Ce-alloyed polar Pca2₁ HfO2 with Ce on 6.25% of cation sites ((111) film at -1% biaxial strain, one quasi-random Hf30Ce2O64 cell, uniform polarization reversal through the tetragonal structure) was studied in HSE06 on r2SCAN+rVV10 geometries, where its calculated band gap (at the transition state) equals 4.27 eV.